DFT results

We ran PBEsol on the (10-10) surface of GdPt2In (space group P63/mmc) (7.9 Å film) and found that its surface energy is 1.67 J m⁻².
We ran EAM (force field) on rhombohedral Al3Ag3Co(11-20) surface (space group R3m) (5.7 Å thick film) and found that its surface energy is 1.16 J m⁻².
When cubic GaCuY2(1 1 0) surface (space group Fm-3m) (9.9 Å thick film) is calculated with SevenNet-0 (machine-learned potential), the surface energy is 0.80 J m⁻².
We ran MEAM (force field) on orthorhombic Pd5V(0 1 0) surface (space group Cmmm) (5.7 Å thick film) and found that its surface energy is 1.77 J m⁻².
When rhombohedral BiSn2Au(11-20) surface (space group R3m) (8.5 Å thick film) is calculated with MACE-MPA-0 (machine-learned potential), the surface energy is 0.28 J m⁻².
We ran HSE06 on the (110) surface of YScN2 (space group I41/amd) (13.3 Å film) and found that its surface energy is 2.31 J m⁻².
When the (110) surface of CrFeSi (space group F-43m) (13.1 Å film) is calculated with r2SCAN, the surface energy is 3.01 J m⁻².
When the (010) surface of Cu2V2O7 (space group Fdd2) (5.1 Å film) is calculated with HSE06 (remark: not the ground state), the surface energy is 0.36 J m⁻².
We ran vdW-DF3-opt1 on the (101) surface of Hf5Fe4Zn (space group P4/mmm) (12.2 Å film) (remark: doubtful: it includes the strain energy of another functional's geometry) and found that its surface energy is 2.77 J m⁻².
When tetragonal SnZnPdIr(1 0 0) surface (space group I-4m2) (12.4 Å thick film) is calculated with HSE06 (remark: doubtful: it includes the strain energy of another functional's geometry), the surface energy is 1.23 J m⁻².
We ran MACE-MPA-0 (machine-learned potential) on trigonal ZnCd5S2Se4(10-10) surface (space group P31m) (18.9 Å thick film) and found that its surface energy is 0.27 J m⁻².
We ran HSE06 on cubic CoMn3(1 1 0) surface (space group Fm-3m) (7.9 Å thick film) (remark: doubtful: it includes the strain energy of another functional's geometry) and found that its surface energy is 1.33 J m⁻².
We ran r2SCAN on hexagonal NiScMg(10-10) surface (space group P-62m) (12.1 Å thick film) and found that its surface energy is 1.27 J m⁻².
When the (001) surface of Zr2BN (space group Cmcm) (4.8 Å film) is calculated with PET-OMat-S (machine-learned potential), the surface energy is 2.35 J m⁻².
When orthorhombic Sc2Te3(0 0 1) surface (space group Fddd) (18.2 Å thick film) is calculated with r2SCAN+rVV10+SOC (remark: doubtful: it includes the strain energy of another functional's geometry), the surface energy is 0.50 J m⁻².
When rhombohedral SnGe4S2Se3(11-20) surface (space group R3m) (5.9 Å thick film) is calculated with LDA (remark: doubtful: it includes the strain energy of another functional's geometry), the surface energy is 0.52 J m⁻².
When hexagonal Fe6MgGe6(10-11) surface (space group P6/mmm) (7.5 Å thick film) is calculated with r2SCAN (remark: doubtful), the surface energy is 1.33 J m⁻².
We ran r2SCAN on the (11-20) surface of AuCu3Sn2Bi2 (space group P3m1) (10.7 Å film) and found that its surface energy is 0.68 J m⁻².
We ran HSE06 on orthorhombic SnPd2(0 1 0) surface (space group Pnma) (8.7 Å thick film) (remark: doubtful: it includes the strain energy of another functional's geometry) and found that its surface energy is 1.23 J m⁻².
We ran HSE06 on the (11-20) surface of HfTiNi2 (space group R-3m) (8.3 Å film) (remark: doubtful: it includes the strain energy of another functional's geometry) and found that its surface energy is 2.04 J m⁻².
When tetragonal Al2CuAgSe4(1 0 0) surface (space group I-42m) (11.2 Å thick film) is calculated with MS0 (remark: doubtful: it includes the strain energy of another functional's geometry), the surface energy is 0.94 J m⁻².
We ran HSE06 on orthorhombic GaTlO2(0 1 0) surface (space group Ima2) (4.0 Å thick film) and found that its surface energy is 0.75 J m⁻².
When tetragonal BaLi2GeO4(1 0 0) surface (space group I-42m) (10.8 Å thick film) is calculated with rigid-ion Morse (force field), the surface energy is 0.87 J m⁻².
When tetragonal Zn2La3Sr(1 0 1) surface (space group P4/mmm) (7.2 Å thick film) is calculated with r2SCAN, the surface energy is 0.81 J m⁻².